Calculated properties

| formula | symmetry | theory | result |
|---|---|---|---|
| NbPd2 | Cmcm | rSCAN | calculated band gap 0.0 eV |
| Hf₂SiGeO₈ | C222, orthorhombic | HSE06 | calculated smallest direct gap 5.277 eV |